Simulation summary

[r2SCAN+U] RbPuRuO6 in No. 74: net magnetic moment = 0.22 μB/atom
[DFT-r2SCAN] Ni4Si in No. 87: net magnetic moment = 0.00 μB/atom
[DFT-r2SCAN] Rb2Pt3US6 in No. 69: net magnetic moment = 0.17 μB/atom
[r2SCAN+U] Ni3(PO4)2 in No. 64: net magnetic moment = 0.15 μB/atom
[r2SCAN+U] FeNpTiO6 in No. 102: net magnetic moment = 0.00 μB/atom
[DFT-r2SCAN] MgCrRh4In2 in No. 123: net magnetic moment = 0.00 μB/atom
[r2SCAN+rVV10] CuPuH2Cl8 in No. 2: net magnetic moment = 0.25 μB/atom
[DFT-r2SCAN] Na3LiPu3S8 in R-3m: net magnetic moment = 0.00 μB/atom